Simulation summary

Task: estimate the r2SCAN+rVV10//rev-vdW-DF2 result for the MoOF₄* + Zn* → MoOF₃* + ZnF* step on the (110) surface of Mo (remark: this method puts whole depositions too far uphill).
Answer: reaction energy (each species adsorbed separately) -0.19 eV

Task: estimate the optB88-vdW//rev-vdW-DF2 result for the decomposition of adsorbed Zn(C₂H₅)(hfac) to adsorbed Zn(C₂H₅) and adsorbed hfac on Ru(0001) (hfac: hexafluoroacetylacetonate) (remark: this method puts whole depositions too far uphill).
Answer: reaction energy (each species adsorbed separately) 0.00 eV